Computed values

Crystal & System & Theory & Remark & Result \\
\hline
α-quartz SiO2(10-10) with 7.6 vicinal silanols per nm² & etch step (*O)3Si(OH) + HF(g) → (*O)3SiF + H2O(g) (HF replacing OH), supercell cross-section 1.31 nm² & HSE06-D3(BJ)//r2SCAN+rVV10 with a ωB97M-V cluster correction & not checked against measurements & initial-state adsorption energy E$_{ad}$ (negative for binding) -0.61 eV; E(separated products) − E(separated reactants) 0.05 eV; ΔE (separated reactants → adsorbed products) -0.73 eV; E$_{des}$ of the gaseous product 0.77 eV \\
hydrogen-passivated silicon (001) 2×1 surface at −1.5% strain parallel to the surface & reaction Si3H8(g) + H* → SiH3* + Si2H6(g) (exchange with a surface group; the molecule's Si atom gives one of its own H atoms to the leaving group, and takes the surface's) at a surface Si atom, periodic surface cell, 2.29 nm² & HSE06-D3(BJ)//r2SCAN+rVV10 & not checked against measurements & pre-reaction adsorption energy, negative when bound -0.65 eV; energy of reaction between isolated reactants and isolated products -0.33 eV; ΔE$_{rxn}$ from the separated reactants to the adsorbed products, prior to desorption -0.77 eV; energy required to desorb the gaseous product 0.45 eV \\